DFT results

AlN, vacant Al site next to Hf incorporated on the Al sublattice (Va(Al)–Hf(Al)), charge +1, spin 3/2, about Cs symmetry, nucleus: N with 3 Al at 1.89 to 1.94 Å, 3.54 Å from the atom with the most spin by HSE06 (remark: the ground state is unsure) => p-projected spin magnetization within the atom's PAW sphere 0.510 electrons
monoclinic ZrO2, Rh incorporated on the Zr sublattice (Rh(Zr)), charge +2, spin 3/2, about C1 symmetry, nucleus: O with 4 Zr at 2.16 to 2.32 Å, 4.81 Å from the atom with the most spin by HSE06 (remark: a lower, rearranged state exists) => p-projected spin magnetization within the atom's PAW sphere 0.021 electrons
GaN, Zn incorporated on the Ga sublattice next to Al incorporated on the Ga sublattice (Zn(Ga)–Al(Ga)), charge 0, spin 1/2, about C1 symmetry, nucleus: N with 3 Ga at 1.95 Å and 1 Zn at 2.24 Å, with the most spin by HSE06 => p-projected spin magnetization within the atom's PAW sphere 0.394 electrons
HfSiO4 [I41/amd], vacancy of Si, charge +2, spin 2, about Cs symmetry, nucleus: O with 1 Si at 1.65 Å and 2 Hf at 2.15 to 2.25 Å, 2.59 Å from the atom with the most spin by HSE06 (remark: a lower, rearranged state exists; the state is in doubt) => p-projected spin magnetization within the atom's PAW sphere 0.185 electrons
anatase TiO2 [I4_1/amd], Cr incorporated on the Ti sublattice (Cr(Ti)), charge 0, spin 1, about C2v symmetry, nucleus: O with 2 Ti at 1.90 to 1.96 Å and 1 Cr at 1.95 Å, 1.95 Å from the atom with the most spin, mean of 2 alike by HSE06 => p-projected spin magnetization within the atom's PAW sphere 0.009 electrons
C-type Y2O3, O self-interstitial next to Ge incorporated on the Y sublattice (O(i)–Ge(Y)), charge 0, spin 1/2, on the Y site with 6 O at a mean 2.28 Å, about C1 symmetry, nucleus: O with 4 Y at 2.23 to 2.42 Å and 1 O at 2.53 Å, 2.53 Å from the atom with the most spin by HSE06 (remark: this charge is never the stable one) => p-projected spin magnetization within the atom's PAW sphere 0.049 electrons
α-quartz GeO2 [P3121], Al on Ge's site next to F on O's site, charge +1, spin 1/2, about C1 symmetry, nucleus: O with 1 Al at 1.68 Å and 1 Ge at 1.73 Å, 2.77 Å from the atom with the most spin by HSE06 (remark: HSE06, which gave the structure, may spread the hole too far) => p-projected spin magnetization within the atom's PAW sphere 0.055 electrons
monoclinic HfO2, Bi incorporated on the Hf sublattice (Bi(Hf)), charge 0, spin 1/2, about C1 symmetry, nucleus: O with 2 Hf at 2.02 to 2.12 Å and 1 Bi at 2.12 Å, 2.12 Å from the atom with the most spin by HSE06 (remark: this charge is never the stable one) => p-projected spin magnetization within the atom's PAW sphere 0.098 electrons